1. isolated slab with 8 metal-atom layers built from bulk ferroelectric Pca21 ZrO2 in the (110) orientation, polar axis along [001], (1×2) surface cell, no adsorbates: r2SCAN+rVV10 (remark: not checked against measurements) spacing between cation layers 1 and 2 (counted from the surface, mean of both faces) 1.324 Å, spacing between cation layers 2 and 3 (counted from the surface, mean of both faces) 2.215 Å, spacing between cation layers 3 and 4 (counted from the surface, mean of both faces) 1.510 Å, spacing between cation layers 4 and 5 (counted from the surface, mean of both faces) 2.123 Å
2. unsupported slab model of β-Ga2O3(100) built from 6 cation layers of the C2/m crystal, indexed on a 12.2 × 3.0 × 5.8 Å cell, 2×1 cell, with 1 × (3 O replaced by 2 N) on each face per 35 Å² cell: r2SCAN+rVV10 (remark: not checked against measurements) spacing between cation layers 1 and 2 (counted from the surface, mean of both faces) 2.936 Å, spacing between cation layers 2 and 3 (counted from the surface, mean of both faces) 2.973 Å, spacing between cation layers 3 and 4 (counted from the surface, mean of both faces) 2.969 Å
3. a free-standing (001) film of 3 cation layers cut from polar orthorhombic (Pca21) HfO2, polar axis c, with 1 × (F⁻ added on the positive face and O replaced by F on the negative face) per 26 Å² cell: r2SCAN+rVV10 (remark: not checked against measurements) spacing between cation layers 1 and 2 (counted from the polarization's positive face) 2.385 Å, spacing between cation layers 2 and 3 (counted from the polarization's positive face) 2.475 Å
4. substrate-free Hf0.5Zr0.5O2 film 5 cation layers thick, cut parallel to the (111) plane of the monoclinic P21/c crystal, hafnium planes alternating with zirconium planes, each surface having 1 oxygen atom(s) per 49 Å² cell replaced with 2 fluorine atoms apiece: r2SCAN+rVV10 (remark: not checked against measurements) spacing between cation layers 1 and 2 (counted from the face with the higher vacuum level) 2.827 Å, spacing between cation layers 2 and 3 (counted from the face with the higher vacuum level) 2.825 Å, spacing between cation layers 3 and 4 (counted from the face with the higher vacuum level) 2.825 Å, spacing between cation layers 4 and 5 (counted from the face with the higher vacuum level) 2.828 Å
5. free-standing brookite TiO2(100) slab with 6 cation layers, HF adsorbed on both surfaces at 3 per 28 Å² each, indexed to lattice parameters 9.2, 5.4 and 5.1 Å: r2SCAN+rVV10 (remark: not checked against measurements) spacing between cation layers 1 and 2 (counted from the surface, mean of both faces) 2.378 Å, spacing between cation layers 2 and 3 (counted from the surface, mean of both faces) 2.221 Å, spacing between cation layers 3 and 4 (counted from the surface, mean of both faces) 2.367 Å